[DFT (r2SCAN)] cubic CrMn₂Ga (Fm-3m), biaxially strained by +2.4% in the (001) plane, cell otherwise fixed (remark: doubtful: the run may have ended in a false, metastable or unconverged electronic or spin state): lowest optical phonon at the zone centre (negative if imaginary) = 160.8 cm⁻¹
[DFT (r2SCAN)] rhombohedral RaSrF₂ (R-3m): density of states within about 0.2 eV of the Fermi level = 0.235 states/eV per atom, mean Fermi velocity = 2.927 10⁵ m/s
[hybrid DFT (HSE06)] tetragonal CsRbAgCl₇ (I-4m2): calculated band gap = 1.7 eV
[hybrid DFT (HSE06)] cubic TiNbVW (F-43m), +1.5% isotropic strain within the (001) plane: lowest optical phonon at the zone centre (negative if imaginary) = 144.4 cm⁻¹